DFT results

Calculations on a surface Hf atom (bonded to 6 O, and to Cl of the adsorbate; 1.1 Å below the adsorbate-free surface's top heavy atom) beside intact adsorbed BCl3 on hydroxylated m-HfO2(001) slab with 7.6 bridge-bonded OH per nm² of surface (adsorption density 0.95 nm⁻²) with r2SCAN ΔSCF on r2SCAN+rVV10 geometries (remark: its lab check passed, but had no case like this; its calibration, in a metal, may not carry over; less sure for a transition metal in a compound) yield a core-level Hf 4f7/2 binding energy (from the vacuum level of the adsorbate-free surface, calibrated to one measured line) of 21.83 eV. With r2SCAN with half a core hole, we obtain for a hydroxyl's O at interstitial H (charge +1) in amorphous In-Ga-Zn oxide (In:Ga:Zn = 10:1:1) (remark: such values missed their lab check; a learned potential made the glass; some sites aren't minima in HSE06; some sites include a lasting rearrangement of the glass) an onset of the O K-edge absorption (where the cross-section reaches 0.25 Mb, with 1 eV broadening, calibrated to ZnO's measured peak, mean over the 13 sites where it's bonded to 3 In) of 533.29 eV, a centroid of the O K-edge absorption (over 528 to 548 eV, with 1 eV broadening, calibrated to ZnO's measured peak, mean over 28 sites) of 539.92 eV, a centroid of the O K-edge absorption (over 528 to 548 eV, with 1 eV broadening, calibrated to ZnO's measured peak, lowest of 28 sites) of 539.47 eV, a centroid of the O K-edge absorption (over 528 to 548 eV, with 1 eV broadening, calibrated to ZnO's measured peak, highest of 28 sites) of 540.45 eV, a scatter (1σ) of the centroid of the O K-edge absorption (over 28 sites) of 0.27 eV and a centroid of the O K-edge absorption (over 528 to 548 eV, with 1 eV broadening, calibrated to ZnO's measured peak, mean over the 6 sites where it's bonded to 2 In) of 539.83 eV. With TASK, we obtain for a Ge vacancy near the interface of Al2O3 on Ge(001) (4.7 Å into the Ge from interface 1, the upper (001) face of Ge against Al2O3, at a site bonded to 4 Ge) (remark: one site in one model; includes a wider rearrangement of the stack; not converged with the cell's size; the same calculation in HSE06 missed its lab check) an effective correlation energy U (charge -3) of 0.34 eV. Calculations on a Ga atom (bonded to 6 O; 2.79 Å from the defect) at interstitial H (charge +1; as a hydroxyl; nearest metals In at 2.5 Å, In at 2.6 Å, In at 2.8 Å, Ga at 2.8 Å and In at 3.1 Å) in amorphous In-Ga-O with In:Ga = 2:1 with r²SCAN (remark: not checked against measurements; a learned potential made the glass; without the cell's charged background, about 0.2 eV higher per unit of positive charge; with the core hole its sign may differ) yield an initial-state Ga 1s binding-energy shift (relative to its element's mean in the defect-free film) of -0.55 eV and an initial-state Ga 1s binding-energy shift (relative to the same atom without the defect) of 0.15 eV. Calculations on the elementary step NH* → H* + N* on NH/Ru(10-15) (8.9 NH nm⁻² preadsorbed) (in-plane cell area 1.35 nm²) with r2SCAN+rVV10//rev-vdW-DF2 (remark: the same calculation in rev-vdW-DF2 missed its lab check on clean surfaces' barriers; the layer rearranges into a higher form than its reference, and a lower one may exist) yield an activation barrier from the adsorbed reactant of 0.91 eV, a reverse activation barrier from the separately adsorbed products of 0.96 eV and an energy of the transition state less that on the clean surface, both relative to the gas of 0.76 eV. With r²SCAN, we obtain for Ga on As's site next to interstitial H in zinc-blende GaAs (space group F-43m) (charge -1, Cs symmetry, local vibrational mode: the highest of 3, an asymmetric Ga-H-Ga stretch) (remark: the cell may be too small) a share of the mode's kinetic energy (on the defect's H) of 0.99 and an angle of the motion from a ⟨111⟩ direction (for the defect's H) of 1 degrees. With RPBE//rev-vdW-DF2, we obtain for CH3NCCH2* → CH2CNCH2* + H* on Al/Cu-terminated η2-CuAl(001) (axes b < c < a) (remark: the barrier may be too low, as DFT didn't follow the whole path) an activation barrier from the adsorbed reactant of 1.66 eV and an energy of the transition state relative to the gas-phase reactant of -0.15 eV. With rev-vdW-DF2, we obtain for the reaction SiHF* → SiF* + H* on Si-terminated Mo5Si3(110) (remark: not checked against measurements) a reaction energy (each species adsorbed separately) of -0.20 eV.